r²SCAN+rVV10 run on BaCaNb2O6 [#38] finished: DOS near EF (about ±0.4 eV) = 0.260 states/eV per atom
revPBE run on HfTiSi4 [Amm2] finished: DOS near EF (about ±0.4 eV) = 0.279 states/eV per atom
DFT (PBEsol) run on Fe2RuCo3Ni6 [Cm] finished: DOS near EF (about ±0.4 eV) = 1.402 states/eV per atom, DOS spin polarization near EF = -31.71 %, highest spin moment of any atom = 1.955 μB, alloy formation enthalpy from the R3m parent compounds FeCoNi2 and RuCoNi2 = -1.341 meV per atom
DFT (r2SCAN) run on NbMoV8Si6 [#121] finished: DOS near EF (about ±0.4 eV) = 0.665 states/eV per atom, alloy formation enthalpy from the I4/mcm parent compounds NbV4Si3 and MoV4Si3 = -4.865 meV per atom
DFT (PBEsol) run on WGeSi [#8], V_{Ge}^0 defect (next to 2 Ge, 3 Si and 5 W), periodic cell with 36 atoms finished: DOS near EF (about ±0.4 eV) = 0.305 states/eV per atom
DFT (r2SCAN) run on LaAu [#63], Li_{Au} defect, (001)-oriented, in-plane biaxial strain of -0.5%, 1 of 12 sites doped finished: DOS near EF (about ±0.4 eV) = 0.771 states/eV per atom
optB88-vdW run on TaNbVN3 [#156] finished: DOS near EF (about ±0.4 eV) = 0.150 states/eV per atom
DFT (r2SCAN) run on PtCu3 [Pm-3m] finished: DOS near EF (about ±0.4 eV) = 0.381 states/eV per atom